Calculated properties

## Ba2CuO6W (space group I4/mmm, tetragonal), nitrogen-on-oxygen substitution (5-fold site), 1 of 24 replaced
DFT-HSE06 results
remark: doubtful: the moment doesn't fit the electron count, so bands are partly filled on this k-mesh
computed largest gap near EF: 1.996 eV
computed energy separation between the highest filled and lowest empty states: 0.000 eV
total magnetization of the cell: 4.5 μ_B
largest local spin magnetic moment μ_spin: 0.837 μ_B

## Ca5Ni2S12Sr3 (space group R32, rhombohedral)
optPBE-vdW results
reciprocal of the direction-averaged inverse hole effective mass: 0.685 m₀

## Hf3TiSe8 (space group P2/m), sheet, 2 layers
rVV10 results
energy of cleavage: 0.41 J/m2

## Hg4ZnSe2Te3 (space group Imm2), (100) surface, 8.9 Å film
PBEsol+D3 results
computed energy gap: 0.86 eV